DFT results

We ran GGA-PBE on NaLiV2Cl6 (space group P312) and found that its volume per atom is 22 Å³/atom.